* SrBiO(BO3) [P21/c]: r2SCAN C46 -1.4 GPa
* NiFeSi [P6$_{3}$/mmc]: r2SCAN C11 309 GPa, C12 204 GPa, C13 93.3 GPa, C33 354 GPa, C44 44.2 GPa
* In$_{3}$Cu$_{2}$Ca$_{3}$ [C2/m]: r2SCAN C11 68.1 GPa, C12 52.1 GPa, C13 16.0 GPa, C22 68.4 GPa, C23 29.7 GPa, C33 66.4 GPa
* InZr$_{2}$HfC [P4/mmm]: r2SCAN C11 270 GPa, C12 74.5 GPa, C13 78.5 GPa, C33 290 GPa, C44 75.1 GPa, C66 62.8 GPa
* TbMoO₄F [P2₁/c]: r2SCAN C44 35.6 GPa, C55 42.4 GPa, C66 38.9 GPa, C15 -3.1 GPa, C25 4.1 GPa, C35 -12.8 GPa
* Cs$_{2}$RuNO$_{5}$C$_{2}$Cl$_{3}$ [P$\bar{1}$]: r2SCAN C45 0.8 GPa, C46 0.8 GPa, C56 1.2 GPa
* InZn$_{3}$Sc$_{2}$ [Fmmm]: r2SCAN C11 115 GPa, C12 46.1 GPa, C13 51.0 GPa, C22 181 GPa, C23 42.2 GPa, C33 173 GPa
* Ti3AlC [Pm-3m]: r2SCAN C11 340 GPa, C12 73.9 GPa, C44 95.5 GPa
* Sr3Co3N5 [P-1]: r2SCAN C11 161 GPa, C12 79.1 GPa, C13 68.0 GPa, C22 172 GPa, C23 83.1 GPa, C33 174 GPa
* K2NiP2 [Cmcm]: r2SCAN C44 23.9 GPa, C55 12.1 GPa, C66 17.6 GPa
* Al$_{4}$PtIr$_{3}$ [P4/mmm]: r2SCAN C11 429 GPa, C12 112 GPa, C13 194 GPa, C33 277 GPa, C44 117 GPa, C66 118 GPa
* SrSnOSe [Pnma]: r²SCAN+rVV10 C44 18.1 GPa, C55 25.8 GPa, C66 17.6 GPa
* BaCo$_{2}$P$_{2}$O$_{8}$ [R$\bar{3}$]: r²SCAN+U C11 201 GPa, C12 76.0 GPa, C13 44.3 GPa, C33 75.8 GPa, C44 43.4 GPa, C14 -7.4 GPa
* C$_{8}$H$_{12}$N$_{2}$O$_{2}$ [P2$_{1}$/c]: r²SCAN+rVV10 C44 19.0 GPa, C55 5.2 GPa, C66 5.9 GPa, C15 1.0 GPa, C25 2.3 GPa, C35 3.6 GPa
* Rb$_{4}$KTl$_{3}$Cl$_{8}$ [R$\bar{3}$m]: r²SCAN+rVV10 C11 32.3 GPa, C12 12.7 GPa, C13 18.7 GPa, C33 25.6 GPa, C44 16.0 GPa, C14 -8.7 GPa
* Ni$_{7}$UO$_{16}$B$_{4}$ [Pnnm]: r²SCAN+U C44 75.6 GPa, C55 98.5 GPa, C66 91.7 GPa
* RuY [Pm$\bar{3}$m]: r2SCAN C11 218 GPa, C12 69.4 GPa, C44 38.5 GPa
* Bi$_{2}$La$_{4}$AsP [P2/m]: r²SCAN+rVV10 C11 106 GPa, C12 34.0 GPa, C13 46.3 GPa, C22 107 GPa, C23 46.6 GPa, C33 97.8 GPa
* Er2Co(SO4)2(TeO3)2 [P-1]: r²SCAN+U C24 1.5 GPa, C25 -11.4 GPa, C26 -3.5 GPa, C34 9.1 GPa, C35 -4.1 GPa, C36 11.6 GPa
* Mn5In3O12 [P1]: r²SCAN+U C24 -1.4 GPa, C25 -14.4 GPa, C26 -2.2 GPa, C34 -2.9 GPa, C35 -12.6 GPa, C36 -0.4 GPa
* TiCrTe$_{4}$ [P2/m]: r²SCAN+rVV10 C44 7.8 GPa, C55 7.1 GPa, C66 17.9 GPa, C15 0.0 GPa, C25 0.2 GPa, C35 0.2 GPa
* V2O5 [P21/c]: r²SCAN+rVV10 C46 -4.0 GPa
* Ba3Sc4O9 [R-3m]: r2SCAN C11 249 GPa, C12 81.9 GPa, C13 59.1 GPa, C33 282 GPa, C44 44.1 GPa, C14 -8.3 GPa
* zirconium digermanide [Fddd]: r2SCAN C44 63.2 GPa, C55 86.0 GPa, C66 90.0 GPa